Simulation summary

Calculations on UNi₄Al (#216) with rMS-RPBEl yield a calculated band gap E_g of 0.0 eV. Calculations on VSn2 (Fddd) with HSE yield a calculated band gap E_g of 0.0 eV. With PBEsol+DMFT, we obtain for Mg2ZrVN4 (P2/m) a calculated band gap E_g of 0.0 eV. With HSE, we obtain for Au3Cu4In2 (C2/m) (on the lattice of Au3Ag4In2) a calculated band gap E_g of 0.0 eV. With HISS+SOC, we obtain for C₂₆H₂₆Br₂N₂O₃ (#2) a calculated band gap E_g of 1.7 eV. With GW (G₀W₀@PBEsol), we obtain for Li₃Zn (#225) a calculated band gap E_g of 0.0 eV. With HSE, we obtain for potassium oxopentachloromolybdate(V) (K₂MoOCl₅) (#107) a calculated band gap E_g of 2.6 eV. With HSE, we obtain for Rb2Al2Se3S (P1) a calculated band gap E_g of 3.8 eV. With HISS, we obtain for NpAlGa (P6/mmm) (+1.2% biaxial strain in the (0001) plane) a calculated band gap E_g of 0.0 eV. With HSE06+D3(BJ), we obtain for InSbS₃ (#156) a calculated band gap E_g of 1.3 eV. Calculations on Zn₃S₂Se (#115) with HSE yield a calculated band gap E_g of 2.9 eV. Calculations on Zr3Pd4As4 (I-42m) with HLE16 yield a calculated band gap E_g of 0.5 eV.